| compound | symmetry | functional | result | expt. |
|---|---|---|---|---|
| MgSi5P2 | P-4m2 | HSE06 | theoretical direct gap E_g^dir 0.88 eV | - |
| KNaLi4Sb2 | R-3m | HSE06 | theoretical direct gap E_g^dir 1.59 eV; theoretical E_g (with SOC) 1.38 eV | - |
| Na2SiO3 | P6_3mc | HSE06 | theoretical direct gap E_g^dir 4.96 eV | - |
| NaMg6AlGe3O13(OH)F | P-1 | HSE06 | theoretical direct gap E_g^dir 3.06 eV | - |
| CuBe2AlS4 | Pc | HSE06 | theoretical direct gap E_g^dir 4.07 eV | - |
| BiIrMo3O12 | P2_1/c | HSE06 | theoretical direct gap E_g^dir 2.91 eV | - |
| wittichenite-type Cu3SbS3 | - | HSE06 | theoretical direct gap E_g^dir 2.18 eV | Cu3SbS3 (I-43m): band gap 1.0 eV (approximate) |
| Ca2MnTiO6 | P2_1/c | HSE06 | theoretical direct gap E_g^dir 3.20 eV | - |
| LaSb3Se6 | P21/m | HSE06 | theoretical direct gap E_g^dir 1.28 eV | - |
| Ca2GaAlO5 | Ima2 | HSE06 | theoretical direct gap E_g^dir 4.48 eV; theoretical E_g (with SOC) 4.48 eV | - |
| Ga2TaSbO8 | P2/c | HSE06 | theoretical direct gap E_g^dir 4.77 eV; theoretical E_g (with SOC) 4.68 eV | - |
| NaLi2NbSi4O12 | P2/c | HSE06 | theoretical direct gap E_g^dir 4.21 eV | - |
| PbGeO3 | R-3 | HSE06 | theoretical direct gap E_g^dir 4.53 eV; theoretical E_g (with SOC) 4.02 eV | PbGeO3 (phase not stated): optical gap 3.94 eV (powder, nanostructure, flower-like microstructures of nanorods 100-300 nm wide, optical absorption edge) |
| Cd2SiS4 | Fd-3m | HSE06 | theoretical direct gap E_g^dir 1.45 eV | - |
| Bi8Ge6O23(O2) | P1 | HSEsol | theoretical direct gap E_g^dir 4.63 eV; theoretical E_g (with SOC) 4.20 eV; ρ_calc 7.11 g/cm3; formation energy ΔE_cp relative to the most competing phases 42 meV per atom | - |
| Be9C3N2 | I-4m2 | HSE06 | theoretical direct gap E_g^dir 2.69 eV | - |